Computed values

With r2SCAN+rVV10, we obtain for a surface O atom (bonded to 2 Ge; level with the surface's top heavy atom; one of 6 alike) of pristine rutile GeO2(110) a bond length O-Ge of 1.79 Å.